Within r2SCAN meta-GGA, NbMo5 (space group C2/m) is found to have a lattice constant a of 9.506 Å, a lattice constant b of 4.496 Å and a lattice constant c of 5.484 Å. the (010) NaMn3O6 surface (space group C2/m) (12.6 Å thin film) was studied in HSE06 hybrid DFT, where its ionization energy equals 4.96 eV. Sn_Cd in Ba2Cd (space group I4/mmm) (substitution level 1/9) was studied in r2SCAN meta-GGA, where its density of states within about 0.4 eV of the Fermi level equals 0.936 states/eV per atom. Cd substituting for Au in Nb6RhAu (space group Pm-3) (1 in 4) was studied in HSE06 hybrid DFT (remark: doubtful: it includes the strain energy of another functional's geometry), where its substitution energy equals 1.11 eV. the (110) RuIr2Co surface (space group P4/mmm) (3.8 Å thin film) was studied in HSE06 hybrid DFT, where its calculated band gap equals 0.00 eV. The (110) surface of MoRhPt (space group I4mm) (9.7 Å film) was studied in r2SCAN meta-GGA, where its surface energy equals 2.73 J/m². Within r²SCAN+SOC, the (001) Rh2WO6 surface (space group P42/mnm) (9.0 Å thin film) is found to have an ionization energy of 4.32 eV. Cs2RbAg3As2 (space group R-3m) was studied in WC, where its hole mass (harmonic mean over directions) equals 0.981 m_e and its energy of mixing from Cs3Ag3As2 and Rb3Ag3As2 in the R-3m structure equals 20.22 meV/atom. Ce2S3O (space group Pn-3m) was studied in HSE06 hybrid DFT, where its formation energy equals -2.10 eV per atom. Within r²SCAN+D3(BJ)-ATM+SOC, the (0001) surface of Sc4Ir2Rh (space group R-3m) (21.9 Å film) is found to have a density of states within about 0.2 eV of the Fermi level of 0.539 states/eV per atom. Mg3InO (space group Pm-3m) was studied in r²SCAN+D3(BJ), where its formation energy equals -1.10 eV per atom. Within r2SCAN meta-GGA, Mg_Ag⁰ (site 4 of 5) in Ba2MgAg7 (space group P-4m2) (30-atom simulation cell, with respect to the elemental phases) is found to have a formation energy of 0.02 eV. Within GGA-PBEsol, Cr2Hf2C3 (space group R3m) (remark: doubtful: the result may have an error that comes from the set-up or the analysis) is found to have a spin polarisation near the Fermi level of 23.16 %. Within vdW-DF-C09, NbAg2 (space group P6/mmm) is found to have a density of states within about 0.4 eV of the Fermi level of 0.430 states/eV per atom. the (110) Fe4Pt3Ni surface (space group P4/mmm) (7.5 Å thin film) was studied in SOGGA, where its density of states within about 0.2 eV of the Fermi level equals 1.093 states/eV per atom, its spin polarisation near the Fermi level equals -52.86 % and its largest spin moment on one atom equals 3.091 μB. V_Zn⁰ (site 7 of 7) in Zn7Se5Te2 (space group R3m) (simulation box of 42 atoms) was studied in r2SCAN meta-GGA, where its mean outward shift of the defect site's first shell of neighbours equals -0.052 Å and its largest shift of a host atom equals 0.149 Å. Within r²SCAN+SOC, the (100) Sc4AsTe3 surface (space group I4/mmm) (5.7 Å thin film) is found to have a work function of 3.51 eV. Within HSE06@PBE, Ga2SeS (space group R3m) is found to have a calculated smallest direct gap of 2.070 eV. Within HSE06 hybrid DFT, the (100) YOs2Si2 surface (space group I4/mmm) (8.2 Å thin film) is found to have a calculated band gap of 0.00 eV. Within HSE06 hybrid DFT, Mo5B2As (space group I4/mcm) is found to have a formation energy of -0.32 eV per atom. Within HSE06 hybrid DFT, the (001) surface of BaAuGa2 (space group Cmcm) (10.8 Å film) is found to have a density of states within about 0.2 eV of the Fermi level of 0.421 states/eV per atom. Within optB88-vdW, the (11-20) TaMo2CN2 surface (space group P-6m2) (5.8 Å thin film) is found to have a work function of 4.66 eV. Within HSE03, the (110) AgCu3 surface (space group P4/mmm) (5.7 Å thin film) is found to have a calculated band gap of 0.00 eV. Sn2Te3 (space group C2/m) was studied in r²SCAN+rVV10, where its lattice constant a equals 7.363 Å, its lattice constant b equals 4.223 Å, its lattice constant c equals 10.57 Å, its density equals 6.484 g/cm³, its mean distance to the nearest neighbour equals 2.989 Å and its mean distance from Te to its 3 nearest neighbours equals 3.017 Å. PdAu2Al6 (space group Immm) was studied in r²SCAN+SOC, where its density of states within about 0.2 eV of the Fermi level equals 0.319 states/eV per atom. Within r2SCAN meta-GGA, N_S (next to 2 Mn and 1 Ni) in MnNiS4 (space group Imma) (with 12.5% nitrogen) (remark: not the ground state; doubtful: the result may have an error that comes from the set-up or the analysis) is found to have a largest spin moment on one atom of 2.615 μB. Within PET-OMAD-S (machine-learned potential), the (11-20) TlCdInBr6 surface (space group P312) (10.5 Å thin film) is found to have a surface energy of 0.13 J/m². Within GGA-PBEsol, Lu_Sn in pyrite-type SnO2 (substitution level 1/8) is found to have a net spin moment of the cell of 1 μB and a largest spin moment on one atom of 0.078 μB. the (010) Cd3Zn2Te5 surface (space group Cm) (8.9 Å thin film) was studied in HSE06 hybrid DFT, where its surface energy equals 0.23 J/m². the (100) La5IrGa2 surface (space group Pbam) (11.9 Å thin film) was studied in r2SCAN meta-GGA, where its surface energy equals 0.74 J/m². the (110) TiRhCoSn surface (space group F-43m) (6.5 Å thin film) was studied in DFT-LDA (remark: not the ground state; doubtful: it includes the strain energy of another functional's geometry), where its surface energy equals 1.74 J/m². A two-dimensional structure of MgI2 (space group R-3m) (number of layers: 3) was studied in rVV10, where its electron effective mass equals 0.41 electron masses.